Crystal & Space group & System & Theory & Result & observed \\
\hline
Cu$_{5}$ThSb$_{3}$ & P2$_{1}$/m, #11 & - & r²SCAN+rVV10 & volume per atom 19.5 Å³/atom & - \\
Co$_{2}$TiAs & Fm$\bar{3}$m, #225 & (211) face & r²SCAN & work function φ 4.12 eV & - \\
MgMnPd2 & Pmma & double counting: fixed, kelvin: 600 & r²SCAN+DMFT at 600 K with a fixed double counting, paramagnetic & computed paramagnetic-phase band gap from dynamical mean-field theory 0.0 eV; maximum persistent local moment μ$_{loc}$ (one Cartesian component, paramagnetic DMFT) 3.85 Bohr magnetons; largest equal-time local moment ⟨m_z²⟩^(1/2) from dynamical mean-field theory (DMFT) 3.94 Bohr magnetons & - \\
ScAuMgSiS$_{4}$ & R$\bar{3}$, #148 & - & r²SCAN+rVV10 & E$_{form}$ -1.17 eV per atom & - \\
Be4MnO5 & R3m & - & r²SCAN+U & net magnetic moment μ 0.00 μ_B/atom & - \\
GaZnIrSc & Pmn2$_{1}$, #31 & - & r²SCAN & modulus of elasticity in shear 46.8 GPa; Young's modulus 126 GPa & - \\
zinc-blende LiI & - & - & r²SCAN & B$_{0}$ 16 GPa & LiI (Fm-3m): bulk modulus 17.1 GPa (ultrasonics) \\
Mn$_{2}$BiSmSi$_{2}$O$_{10}$ & C2, #5 & - & HSE & mean AM spin splitting at the HSE06 level 0.053 eV & - \\